formula  functional  remark  result
amorphous hafnium aluminum oxynitride (Hf0.61Al0.39O1.225N0.387)  r2SCAN+rVV10  a learned potential made the glass  density 7.633 g/cm³; Young's modulus 160 GPa; mean number of nearest neighbours around a cation 5.39; mean bond length ⟨d⟩ 2.030 Å; ΔE_f -3.01 eV/atom
amorphous silicon boron oxynitride (Si0.9B0.1O1.3N0.433)  r2SCAN  a learned potential made the glass  static relative permittivity 4.55